adsorbed AlCl on the Al/Cu-terminated (001) facet of the η2 phase of CuAl (lattice parameters a > c > b) was studied in RPBE//rev-vdW-DF2 (remark: the same calculation in rev-vdW-DF2 missed its lab check on binding energies), where its adsorption Gibbs free energy ΔG_ads(T, p) at T = 200 °C and p = 10 Pa, harmonic approximation equals -0.22 eV, its adsorption Gibbs free energy ΔG_ads(T, p) at T = 300 °C and p = 10 Pa, harmonic approximation equals 0.02 eV and its adsorption Gibbs free energy ΔG_ads(T, p) at T = 400 °C and p = 10 Pa, harmonic approximation equals 0.26 eV.
γ-InSe (R3m) with 3.12 at.% of the Se sublattice occupied by Br (5.3×10^20 cm^-3) (bulk layered crystal, neutral periodic doping, site neighboring 3 In on the upper (+z) half of its layer, lattice not relaxed after doping (undoped r2SCAN+rVV10), site symmetry 3m, without SOC) was studied in LAK on r²SCAN+rVV10 geometries (remark: not checked against measurements; another form is close in energy, and other methods may prefer it; the sampled k-points may miss some valleys), where its Fermi level relative to the conduction band minimum of the undoped host at the same electron concentration with a jellium background equals 0.650 eV.